First-principles data

Compound  Symmetry  System  Theory  Remark  Result
HfO2  Pca21  Al on Hf's site next to Al on Hf's site  hybrid DFT (HSE06)  the host may rearrange around Al_Hf–Al_Hf(0)  net spin moment (charge 0) 0 μB
rock-salt cerium nitride  -  (111)-oriented surface, Ce-terminated, with N beneath  DFT (r2SCAN)  -  work function 3.46 eV